First-principles data

Task: estimate the the Boltzmann equation for a metal (r²SCAN, scaled by Ziman's formula, with PBEsol's spin-orbit correction) result for AlB2-type hafnium diboride.
Answer: resistivity due to phonon scattering at 77 K, calculated with Ziman's formula 0.46 μΩ·cm

Task: estimate the the Boltzmann equation for a metal (r²SCAN, scaled by Ziman's formula, with PBEsol's spin-orbit correction) result for Ta4SeS (P4mm).
Answer: resistivity due to phonon scattering at 77 K, calculated with Ziman's formula 23.07 μΩ·cm

Task: estimate the the Boltzmann equation for a metal (r²SCAN, scaled by Ziman's formula, with PBEsol's spin-orbit correction) result for ScHf (P-6m2).
Answer: resistivity due to phonon scattering at 77 K, calculated with Ziman's formula 10.23 μΩ·cm

Q: What does the Boltzmann equation for a metal (r²SCAN, scaled by Ziman's formula, with PBEsol's spin-orbit correction) give for HfIr2 (Cmmm) (spin-orbit: if heavy)?
A: The resistivity due to phonon scattering at 77 K, calculated with Ziman's formula is 3.10 μΩ·cm.

Q: What does the Boltzmann equation for a metal (r²SCAN, scaled by Ziman's formula, with PBEsol's spin-orbit correction) give for La3HgO2 (Immm)?
A: The resistivity due to phonon scattering at 77 K, calculated with Ziman's formula is 12.08 μΩ·cm.

Q: What does the Boltzmann equation for a metal (r²SCAN, scaled by Ziman's formula, with PBEsol's spin-orbit correction) give for CuGeAsTe (R3m)?
A: The resistivity due to phonon scattering at 77 K, calculated with Ziman's formula is 9.74 μΩ·cm.

Q: What does the Boltzmann equation for a metal (r²SCAN, scaled by Ziman's formula, with PBEsol's spin-orbit correction) give for Ta2N (P-3m1) (spin-orbit: if heavy)?
A: The resistivity due to phonon scattering at 77 K, calculated with Ziman's formula is 2.87 μΩ·cm.

Task: estimate the the Boltzmann equation for a metal (r²SCAN, scaled by Ziman's formula, with PBEsol's spin-orbit correction) result for epsilon-ditungsten carbide.
Answer: resistivity due to phonon scattering at 77 K, calculated with Ziman's formula 10.54 μΩ·cm